The ligand transfer F* + SiCl2(CH3)2 → Cl* + SiFCl(CH3)2, which hands Cl to a top Si atom (originally bonded to 3 O and 1 F) on a-SiO₂ with an areal fluorine density of 4.1×10¹⁴ cm⁻² (1.45 nm² supercell) was studied in ωB97M-V//r²SCAN+rVV10 with a CCSD(T) cluster correction (remark: r2SCAN+rVV10 missed its lab check on barriers; one patch of a glass that a learned potential made), where its activation energy from the adsorbed state equals 2.11 eV, its transition-state energy vs. reactants at infinite separation equals 1.53 eV, its reverse activation energy from the adsorbed products equals 1.66 eV and its largest cumulative energy rise from any state to a later one on the reaction and desorption pathway equals 2.11 eV.